DFT results

| compound | system | method | remark | result |
|---|---|---|---|---|
| amorphous SiO2 with 4.1 OH per nm² | reaction O-H* + SiH(NMe2)3 → O-SiH(NMe2)2* + HNMe2 (SiH(NMe2)3 = tris(dimethylamino)silane) at a full inhibitor layer of (dimethylamino)trimethylsilane (bound by SiMe3(NMe2) + H* → SiC3H9* + C2H7N; 2.8 per nm²), less one molecule per cell,, 1.45 nm² cell, gas at 10 Pa | transition-state theory on r²SCAN+rVV10 | not checked against measurements; a higher saddle may lie on the way; an unconfirmed saddle; one patch of a glass that a learned potential made; the by-product is still bonded; the slab has a lower form; with estimated vibrations | log10 of the reverse rate constant in s⁻¹ (250 °C) 7.4 |
| gaseous GeCl2(C2H4) | name: dichloro(ethylene)germanium | ωB97M-V//ωB97X-D3(BJ) | - | C 2p share of the extra electron's orbital in the relaxed anion 71 %; Ge 4p share of the extra electron's orbital in the relaxed anion 17 %; H 1s share of the extra electron's orbital in the relaxed anion 4 %; root-mean-square radius of the extra electron's orbital in the relaxed anion 2.0 Å |
| β-Ga2O3 | indium substituting for gallium, on the 4i site with 6 O neighbours at a mean 2.00 Å, in the growth that favours it most, with chemical potentials relative to the elements of -2.99 eV for In and -3.57 eV for Ga | r²SCAN with HSE06 band edges | not checked against measurements | formation energy with Fermi level at valence band top (charge 0) 0.33 eV; formation energy with Fermi level in mid gap 0.33 eV |
| amorphous InGaZnO4 with a low mass density of 5.24 g cm⁻³ | O atom (bonded to 2 Ga and 1 Zn; 3.89 Å from the defect) at interstitial H (charge +1; as a hydroxyl; nearest metals In at 2.8 Å, Zn at 2.9 Å, In at 3.0 Å, Zn at 3.0 Å and In at 3.1 Å) | DFT-r2SCAN | not checked against measurements; a learned potential made the glass; includes a lasting rearrangement of the glass; without the cell's charged background, about 0.2 eV higher per unit of positive charge; with the core hole its sign may differ | initial-state O 1s binding-energy shift (relative to its element's mean in the defect-free film) 0.13 eV; initial-state O 1s binding-energy shift (relative to the same atom without the defect) 0.14 eV |
| cyclo[CH(CH2CH3)CH2CH2CH2CH2] adsorbed on Al-terminated RuAl(100) | - | rev-vdW-DF2 | - | longest C-C bond length within the adsorbate 1.55 Å |
| Si0.5Ge0.5(100)-(2×1) slab with one H adsorbed on each atom of the surface dimers | reaction Si-H* + PCl3 → Si-Cl* + PHCl2, 1.22 nm² cell | optB88-vdW//r²SCAN+rVV10 | not checked against measurements; one random arrangement of the alloy | reaction energy (from the separated reactants to the adsorbed products) -0.94 eV; reaction energy (from the separated reactants to the separated products) -0.57 eV; desorption energy of the gaseous product 0.37 eV |
| one He atom on free-standing graphene with a divacancy whose 4 rim atoms are replaced by N | - | transition-state theory on r²SCAN+rVV10 | not checked against measurements; rough, by a factor of ten or more; no tunnelling | log10 of the rate of crossing the barrier through the sheet in s⁻¹ (per opening, from the gas at 1 bar, 25 °C) -22.7; log10 of the prefactor for crossing the barrier through the sheet in s⁻¹ (per opening, from the gas at 1 bar, 25 °C) 5.7; log10 of the rate of crossing the barrier through the sheet in s⁻¹ (per opening, from the gas at 1 bar, 400 °C) -6.4; log10 of the prefactor for crossing the barrier through the sheet in s⁻¹ (per opening, from the gas at 1 bar, 400 °C) 6.2 |
| amorphous oxide with a metal composition of In:Ga:Zn = 2:1:3 | 12 Ga atoms, defect-free, quenched sample 2 | r²SCAN with semicore states | such values missed their lab check; a learned potential made the glass | mean size of the quadrupole coupling C_Q of ⁷¹Ga (over all) 15.0 MHz; mean size of the quadrupole coupling C_Q of ⁷¹Ga (over the 9 bonded to 4 O) 13.3 MHz; mean size of the quadrupole coupling C_Q of ⁷¹Ga (over the 3 bonded to 5 O) 20.2 MHz |